DFT results

crystal & space group & system & functional & result \\
\hline
La4Mg3Ga & No. 166 & at 2 GPa & PET-OMAD-S (machine-learned potential) & volume 27.2 Å³ per atom \\
Rb2CuAuO4 & No. 38 & - & DFT (PBEsol) & shear modulus (Hill average) 14.03 GPa; Young's modulus (Hill average) 36.92 GPa; highest zone-centre vibration of the computed cell 632.4 cm⁻¹; energy of mixing from RbCuO2 and RbAuO2 in the Cmcm structure 11.00 meV/atom; Poisson's ratio (Hill average) 0.316; longitudinal speed of sound in a polycrystal 3.227 km/s \\